Calculated properties

double perovskite Ba2MgUO6 | optB88-vdW+U | calculated lowest direct bandgap: 3.267 eV